First-principles data

| formula | space group | system | theory | remark | result |
|---|---|---|---|---|---|
| Ca2ScSbO6 | P21/c | W on Sb's site, in the growth that favours it most | r²SCAN with HSE06 band edges | further charges may be stable | E<sub>f</sub>(q = +1, E<sub>F</sub> = E<sub>VBM</sub>) -3.40 eV; E<sub>f</sub>(q = 0, E<sub>F</sub> = E<sub>VBM</sub>) 0.93 eV; E<sub>f</sub>(q = -1, E<sub>F</sub> = E<sub>VBM</sub>) 5.69 eV |
| beta-niobium oxynitride | - | C replacing O (C<sub>O</sub>), atomic chemical potentials pinned by the products of host decomposition | r²SCAN with HSE06 band edges | - | E<sub>f</sub>(q = +4, E<sub>F</sub> = E<sub>VBM</sub>) -2.92 eV; E<sub>f</sub>(q = +3, E<sub>F</sub> = E<sub>VBM</sub>) -0.91 eV; E<sub>f</sub>(q = +1, E<sub>F</sub> = E<sub>VBM</sub>) 2.20 eV; E<sub>f</sub>(q = 0, E<sub>F</sub> = E<sub>VBM</sub>) 4.90 eV; E<sub>f</sub>(q = -1, E<sub>F</sub> = E<sub>VBM</sub>) 6.46 eV; E<sub>f</sub>(q = -2, E<sub>F</sub> = E<sub>VBM</sub>) 8.18 eV |
| tetragonal bismuth chloride oxide | - | S replacing Cl (S<sub>Cl</sub>), at the allowed chemical potentials that minimize its formation energy | r²SCAN+rVV10 with HSE06 band edges | further charges may be stable | E<sub>f</sub>(q = +2, E<sub>F</sub> = E<sub>VBM</sub>) -0.71 eV |
| clinopyroxene CaZnGe2O6 | C2/c | Sb on Ge's site, in the growth that favours it most | r²SCAN with HSE06 band edges | further charges may be stable | E<sub>f</sub>(q = +1, E<sub>F</sub> = E<sub>VBM</sub>) -1.29 eV; E<sub>f</sub>(q = 0, E<sub>F</sub> = E<sub>VBM</sub>) 2.20 eV; E<sub>f</sub>(q = -1, E<sub>F</sub> = E<sub>VBM</sub>) 5.64 eV |
| calcium ferrite-type magnesium aluminate | #62 | interstitial Mg (Mg<sub>i</sub>), at the allowed chemical potentials that minimize its formation energy | r²SCAN with HSE06 band edges | further charges may be stable | E<sub>f</sub>(q = +1, E<sub>F</sub> = E<sub>VBM</sub>) 2.70 eV; E<sub>f</sub>(q = 0, E<sub>F</sub> = E<sub>VBM</sub>) 8.80 eV |
| SrGeTeO<sub>6</sub> | #149 | Cr replacing Te (Cr<sub>Te</sub>), at the allowed chemical potentials that minimize its formation energy | r²SCAN with HSE06 band edges | - | E<sub>f</sub>(q = +1, E<sub>F</sub> = E<sub>VBM</sub>) 1.27 eV |
| CsCa(N<sub>3</sub>)<sub>3</sub>·H<sub>2</sub>O | #2 | H vacancy (V<sub>H</sub>), Wyckoff position 2i (0.03, 0.54, 0.31), chemical potentials set by the decomposition products | r²SCAN with HSE06 band edges | further charges may be stable | E<sub>f</sub>(q = +1, E<sub>F</sub> = E<sub>VBM</sub>) 1.40 eV; E<sub>f</sub>(q = 0, E<sub>F</sub> = E<sub>VBM</sub>) 1.40 eV; E<sub>f</sub>(q = -1, E<sub>F</sub> = E<sub>VBM</sub>) 3.77 eV |
| BaMg3(CO3)4 | R32 | Nd on Ba's site, in the growth that favours it most | r²SCAN with HSE06 band edges | further charges may be stable | E<sub>f</sub>(q = +1, E<sub>F</sub> = E<sub>VBM</sub>) -3.20 eV; E<sub>f</sub>(q = 0, E<sub>F</sub> = E<sub>VBM</sub>) 1.97 eV; E<sub>f</sub>(q = -1, E<sub>F</sub> = E<sub>VBM</sub>) 6.98 eV; E<sub>f</sub>(q = -2, E<sub>F</sub> = E<sub>VBM</sub>) 12.87 eV; E<sub>f</sub>(q = -3, E<sub>F</sub> = E<sub>VBM</sub>) 19.13 eV |
| GaScSr<sub>2</sub>S<sub>5</sub> | #36 | Sr vacancy (V<sub>Sr</sub>), 4a site, fractional coordinates 0, 0.12, 0, growth limit where the defect forms most readily | r²SCAN with HSE06 band edges | further charges may be stable | E<sub>f</sub>(q = +2, E<sub>F</sub> = E<sub>VBM</sub>) 1.00 eV |
| In<sub>2</sub>AgAsS<sub>2</sub> | #119 | Mn replacing In (Mn<sub>In</sub>), at the allowed chemical potentials that minimize its formation energy | r²SCAN+rVV10 with HSE06 band edges | - | E<sub>f</sub>(q = 0, E<sub>F</sub> = E<sub>VBM</sub>) 1.04 eV |
| ordered Mg<sub>0.125</sub>Cd<sub>0.875</sub>O | #156 | Pr replacing Cd (Pr<sub>Cd</sub>), 3d position, fractional coordinates 0.5, 0.5, 0.99, optimal growth conditions for forming this defect | r²SCAN with HSE06 band edges | further charges may be stable; Its formation energy is below zero at every Fermi level, so either the crystal takes up this defect in bulk, or a competing phase that would limit it isn't listed | E<sub>f</sub>(q = 0, E<sub>F</sub> = E<sub>VBM</sub>) -0.45 eV |
| columbite-type zinc metavanadate | - | Mo replacing vanadium (Mo<sub>V</sub>), at the allowed chemical potentials that minimize its formation energy | r²SCAN with HSE06 band edges | further charges may be stable | E<sub>f</sub>(q = +1, E<sub>F</sub> = E<sub>VBM</sub>) -2.42 eV; E<sub>f</sub>(q = 0, E<sub>F</sub> = E<sub>VBM</sub>) 0.42 eV |
| Sc6MoO12 | R-3 | interstitial Sc, in the growth that favours it most | r²SCAN with HSE06 band edges | further charges may be stable | E<sub>f</sub>(q = +1, E<sub>F</sub> = E<sub>VBM</sub>) 0.99 eV |
| BeHg<sub>2</sub>Te<sub>3</sub> | #36 | Gd replacing Hg (Gd<sub>Hg</sub>), at the allowed chemical potentials that minimize its formation energy | r²SCAN+rVV10 with HSE06 band edges | - | E<sub>f</sub>(q = +1, E<sub>F</sub> = E<sub>VBM</sub>) 0.83 eV; E<sub>f</sub>(q = 0, E<sub>F</sub> = E<sub>VBM</sub>) 2.05 eV; E<sub>f</sub>(q = -1, E<sub>F</sub> = E<sub>VBM</sub>) 3.35 eV |
| ordered Ga<sub>0.25</sub>Al<sub>0.75</sub>N | #31 | Fe replacing Ga (Fe<sub>Ga</sub>), at the allowed chemical potentials that minimize its formation energy | r²SCAN with HSE06 band edges | - | E<sub>f</sub>(q = +3, E<sub>F</sub> = E<sub>VBM</sub>) 0.46 eV; E<sub>f</sub>(q = +2, E<sub>F</sub> = E<sub>VBM</sub>) 0.31 eV |
| Ga<sub>2</sub>SrGe<sub>2</sub>O<sub>8</sub> | #14 | Sb replacing Ge (Sb<sub>Ge</sub>), Wyck. 4e, frac. coords 0.44 0.7 0.06, defect's lowest-energy growth limit | r²SCAN with HSE06 band edges | - | E<sub>f</sub>(q = +1, E<sub>F</sub> = E<sub>VBM</sub>) -1.66 eV; E<sub>f</sub>(q = 0, E<sub>F</sub> = E<sub>VBM</sub>) 1.92 eV; E<sub>f</sub>(q = -1, E<sub>F</sub> = E<sub>VBM</sub>) 5.84 eV |
| GaZnON | #29 | O-on-N antisite defect (O<sub>N</sub>), atomic chemical potentials pinned by the products of host decomposition | r²SCAN with HSE06 band edges | - | E<sub>f</sub>(q = 0, E<sub>F</sub> = E<sub>VBM</sub>) 0.62 eV |
| wurtzite InN | P63mc | interstitial N, in equilibrium with the phases into which the crystal would decompose | r²SCAN with HSE06 band edges | further charges may be stable | E<sub>f</sub>(q = +3, E<sub>F</sub> = E<sub>VBM</sub>) 1.05 eV |
| Sn<sub>2</sub>InBi<sub>3</sub>Se<sub>8</sub> | #12 | Mn replacing In (Mn<sub>In</sub>), at the allowed chemical potentials that minimize its formation energy | r²SCAN+rVV10 with HSE06 band edges | further charges may be stable | E<sub>f</sub>(q = +4, E<sub>F</sub> = E<sub>VBM</sub>) 1.23 eV; E<sub>f</sub>(q = +2, E<sub>F</sub> = E<sub>VBM</sub>) 0.83 eV; E<sub>f</sub>(q = 0, E<sub>F</sub> = E<sub>VBM</sub>) 0.67 eV; E<sub>f</sub>(q = -1, E<sub>F</sub> = E<sub>VBM</sub>) 0.84 eV |
| tetragonal LaOF | P4/nmm | O on F's site, in the growth that favours it most | r²SCAN with HSE06 band edges | - | E<sub>f</sub>(q = 0, E<sub>F</sub> = E<sub>VBM</sub>) 0.90 eV; E<sub>f</sub>(q = -1, E<sub>F</sub> = E<sub>VBM</sub>) 2.29 eV |
| MgZn<sub>2</sub>As<sub>2</sub>O<sub>8</sub> | #14 | vanadium replacing Mg, at the allowed chemical potentials that minimize its formation energy | r²SCAN with HSE06 band edges | further charges may be stable | E<sub>f</sub>(q = +3, E<sub>F</sub> = E<sub>VBM</sub>) -4.24 eV; E<sub>f</sub>(q = +2, E<sub>F</sub> = E<sub>VBM</sub>) -3.69 eV; E<sub>f</sub>(q = +1, E<sub>F</sub> = E<sub>VBM</sub>) -1.89 eV; E<sub>f</sub>(q = 0, E<sub>F</sub> = E<sub>VBM</sub>) 1.79 eV; E<sub>f</sub>(q = -1, E<sub>F</sub> = E<sub>VBM</sub>) 6.39 eV; E<sub>f</sub>(q = -2, E<sub>F</sub> = E<sub>VBM</sub>) 10.96 eV |
| Ca4Al2Si2O11 | C2 | Ti on Al's site, in the growth that favours it most | r²SCAN with HSE06 band edges | - | E<sub>f</sub>(q = 0, E<sub>F</sub> = E<sub>VBM</sub>) 0.75 eV |
| La<sub>2</sub>NBr<sub>2</sub>F | #72 | Br-on-F antisite defect (Br<sub>F</sub>), at the allowed chemical potentials that minimize its formation energy | r²SCAN with HSE06 band edges | - | E<sub>f</sub>(q = 0, E<sub>F</sub> = E<sub>VBM</sub>) 1.48 eV |
| TaMgLaSrO<sub>6</sub> | #7 | Tm replacing La (Tm<sub>La</sub>), at the allowed chemical potentials that minimize its formation energy | r²SCAN with HSE06 band edges | further charges may be stable | E<sub>f</sub>(q = 0, E<sub>F</sub> = E<sub>VBM</sub>) 0.64 eV |